Computed values

crystal; space group; case; theory; remark; surface energy γ [J/m2]
Si7As5; P2/m; (102) surface; r²SCAN; perhaps lowered by a distortion; 0.3
Mg2 Se1 Te1 (112̄0); P6₃/mmc, #194; -; r2SCAN+rVV10; -; 0.6
Mo1 Nb1 Zr7 (101̄0); R3, #146; -; r²SCAN; -; 1.8
Ac1 Be2 O5 Sm1 (102̄); P2₁/c, #14; -; r²SCAN; -; 1.2